DFT results

## Sr2TiSnO6 (space group P4/mmm)
PBEsol+U results
remark: doubtful
average electron effective mass: 0.69 m₀